Simulation summary

compound  case  theory  remark  net Ni GPC at 100 °C [atoms/nm²]  net Ni GPC at 200 °C [atoms/nm²]  net Ni GPC at 300 °C [atoms/nm²]
thermal ALD of nickel films on Ni(111) from Ni(CH2CHCH2)2, with CH3OH as the second reactant  doses: 10 Pa for 2 s then 100 Pa for 10 s, with 5 s purges  a mean-field microkinetic model on r2SCAN+rVV10//rev-vdW-DF2 (worse than guessing on published processes)  this model missed its lab check; the model has no sink for the precursor's carbon, so any that stays limits growth; no growth of Ni, with solid C favoured; that may be false, as this functional puts deposition too far uphill  0.00  0.0063  0.12